Computed values

compound; space group; system; theory; remark; density of states within about 0.2 eV of the Fermi energy [states/eV per atom]
orthorhombic Cd2 S3 Sn2 Te1; Pmmm; pressurized to 3 GPa; DFT-PBE; -; 0.198
monoclinic Ge2 Si4 W3; Cm; (100) in-plane biaxial strain of +1.5%; LAK; doubtful; 0.082